Task: estimate the r²SCAN result for S on C's site next to interstitial N in 4H-SiC (space group P63mc) (4H polytype, charge +1, C1 symmetry, further mode above the host's phonon bands: the only one, largest on a C with 4 Si as neighbours).
Answer: vibrational frequency in the harmonic approximation 998 cm^-1

Task: estimate the LAK on r2SCAN geometries result for a Zn atom (bonded to 4 O; 2.51 Å from the defect) at interstitial H (charge -1; as a hydroxyl; nearest metals Zn at 2.5 Å, Zn at 2.6 Å, Zn at 2.7 Å, Zn at 2.7 Å and In at 2.9 Å) in amorphous In-Zn oxide (In:Zn = 1:3) (remark: such values missed their lab check; a learned potential made the glass; it may ionize in a larger cell; metals trap two of the electrons, and in HSE06 such forms are almost never as stable as charge +1; includes a lasting rearrangement of the glass).
Answer: ⁶⁷Zn NQCC (C_Q) 44.1 MHz

Task: estimate the r2SCAN+rVV10 result for the etch step *TiBr + *Br → TiBr2(g) (the Ti is an adatom, and takes Br from the terrace) on Ti(0001) with 0.8 Br per nm² on its terrace (1.19 nm² cell) (remark: not checked against measurements; other bonds change too; r2SCAN+rVV10's magnetism here may be an artefact; the open-shell product is less sure).
Answer: reaction energy to the separated products 4.78 eV, energy of the desorbed gaseous product relative to its adsorbed state 4.78 eV and product desorption energy from the most stable adsorption geometry found 4.71 eV

Q: What does HSE give for vanadium at the Ga position in zinc-blende gallium(III) arsenide (charge -1, spin 3/2, about C3v symmetry, nucleus: As with 4 Ga at 2.44 to 2.45 Å, 6.31 Å from the atom with the most spin, mean of 3 alike) (remark: the isotropic part lacks core polarization; in a test radical the isotropic part was over 25% off the all-electron value)?
A: The A<sub>iso</sub>(⁷⁵As) is 14.2 MHz and the ⁷⁵As anisotropic HFCC (A∥ − A<sub>iso</sub>)/2 is 0.92 MHz.

Task: estimate the RPBE + harmonic transition-state theory on rescaled r2SCAN geometries and vibrations result for P<sub>i</sub> migration in cubic cobalt disilicide (space group #225) (lowest-energy state has P occupying a Co site with that Co displaced, P2 partial pressure 1 bar, assuming dilute solution and no compound) (remark: not checked against measurements; reaching this path from the most stable site may cost more).
Answer: log₁₀[Φ/(atoms m⁻¹ s⁻¹)] at 100 °C -21.7, log₁₀[Φ/(atoms m⁻¹ s⁻¹)] at 400 °C -4.0 and log₁₀[Φ/(atoms m⁻¹ s⁻¹)] at 800 °C 4.3

Task: estimate the PBE0-D3(BJ)//ωB97X-D3(BJ) result for gaseous Cr(CO)4(N2) (name: tetracarbonyl(dinitrogen)chromium) (remark: not checked against measurements; the double hybrid and the other functionals disagree; a ground state's spin is unsure).
Answer: adiabatic ionization energy 7.49 eV

Task: estimate the r2SCAN+rVV10//rev-vdW-DF2 result for IrF6 adsorbed on Si-terminated IrSi(011) (axes b < a < c) precovered with 19.1 Ir per nm² (1.57 nm² cell) (remark: the same calculation in rev-vdW-DF2 missed its lab check on clean surfaces).
Answer: adsorption energy E<sub>ads</sub> (negative = bound) -3.00 eV

Task: estimate the LAK on r2SCAN geometries result for a Zn atom (bonded to 5 O; 2.55 Å from the defect) at interstitial H (charge -1; as a hydroxyl; nearest metals Zn at 2.4 Å, Ga at 2.4 Å, Ga at 2.4 Å, Zn at 2.5 Å and Ga at 2.6 Å) in amorphous Ga-Zn mixed oxide with a molar Ga-to-Zn ratio of 2:1 (remark: such values missed their lab check; a learned potential made the glass; metals trap two of the electrons; includes a lasting rearrangement of the glass).
Answer: ⁶⁷Zn NQCC (C_Q) 10.6 MHz

Task: estimate the PBE0-D3(BJ)/SMD//B3LYP-D4 result for the aqueous cleavage of the Si-O bond of Si(OH)2-O in the ring Si(OH)2O(Si(OH)2O) (a cluster model of strained SiO2) by HF with H3O⁺ (3 extra explicit H2O, [preassociated etchant] = 1 M, associative mechanism) (remark: this method missed its lab check).
Answer: Gibbs free energy of the intermediate (adduct) relative to the separated reactants at 25 °C -8.1 kJ mol⁻¹

Q: What does HISS give for an O vacancy near the interface of amorphous Y2O3 on amorphous SiO2 (0.7 Å into the amorphous Y2O3 from interface 1, at a site bonded to 1 Si + 3 Y, Fermi level at the VBM of amorphous Y2O3, against O2 molecules) (remark: one site in one model; not checked against measurements)?
A: The defect formation energy in charge state 0 is 6.39 eV.

Task: estimate the HSE result for the F-Ca pair (FO–CaY) in bixbyite yttria (most stable configuration of each charge state) (remark: the supercell may bias an open shell's anisotropy; it may have changed its form; not checked against measurements).
Answer: change in defect formation energy at +2% biaxial strain in the (001) plane, most favorable orientation, charge state +1, Fermi level at the VBM -132 meV

Q: What does GGA-PBEsol give for Ruddlesden-Popper Ca5Zr4O13 (stress-free, space group Cmc21) (remark: not checked against measurements)?
A: The frequency of the lowest optical mode at Γ in the 44-atom cell without LO-TO splitting is 68 cm^-1 and the Gamma-point frequency of the top optical branch (44-atom cell, nonanalytic term omitted) is 752 cm^-1.

Task: estimate the r2SCAN ΔSCF result for the Ti-Li pair (TiMg–LiMg) in cubic magnesia (space group #225) (charge +1, atom: Li with 6 O at 2.06 to 2.25 Å, part of the defect) (remark: such values missed their lab check, which had only other elements).
Answer: ΔE<sub>B</sub>(Li 1s) relative to Li_Mg (q = -1) 0.85 eV, initial-state term of ΔE<sub>B</sub>(Li 1s) (reference: Li on the Mg site, defect charge -1) 0.87 eV and Li 1s XPS shift due to final-state effects (referenced to lithium substituting for magnesium in the -1 charge state) -0.02 eV

Q: What does harmonic transition-state theory on RPBE//rev-vdW-DF2 give for Al(CH<sub>3</sub>)Cl* → Al(CH<sub>3</sub>)* + Cl* on Ni(111) (remark: the saddle is mainly another motion than the bond's breaking)?
A: The 200 °C forward rate constant, log10(k/s⁻¹) is 11.1, the 300 °C forward rate constant, log10(k/s⁻¹) is 11.3, the 400 °C forward rate constant, log10(k/s⁻¹) is 11.4 and the base-10 logarithm of the per-site reverse rate constant in s⁻¹ at 300 °C and unit coverages is 10.9.

Q: What does r2SCAN ΔSCF on r2SCAN+rVV10 geometries give for a C atom (bonded to H and 2 C, and to Mo of the surface; C-C 1.46 to 1.47 Å, C-surface Mo 2.45 Å) of intact adsorbed (benzene)(1,3-cyclohexadiene)ruthenium on bare Mo(110) surface (adsorbed at an areal density of 0.89/nm²) (remark: not checked against measurements; partly dissociated, with a bond stretched by over 18%)?
A: The core-level C 1s binding-energy shift (relative to C bonded to H, 2 C and Ru in gaseous Ru(C6H6)(chd), a mean over 6 such atoms, after adding the adsorbate-free surface's work function) is -1.28 eV, the initial-state part of the C 1s shift (relative to C bonded to H, 2 C and Ru in gaseous Ru(C6H6)(chd), a mean over 6 such atoms, after adding the adsorbate-free surface's work function) is 1.24 eV and the final-state (screening) part of the C 1s shift (relative to C bonded to H, 2 C and Ru in gaseous Ru(C6H6)(chd), a mean over 6 such atoms, after adding the adsorbate-free surface's work function) is -2.52 eV.

Task: estimate the PBEsol (partly with r2SCAN force constants) + T-matrix result for substitutional Li (LiC) in cubic diamond (carbon) (q = +1, 2 unpaired spins, Li relaxed off-site) (remark: not checked against measurements; leaves out scattering by the defect's spin or reorientation; from a small supercell, whose images affect the defect strongly; rough, as a distortion around the defect is nearly unstable).
Answer: lowest resonance frequency of phonon scattering from scattering phase shifts, sharp and broad resonances alike 7.1 THz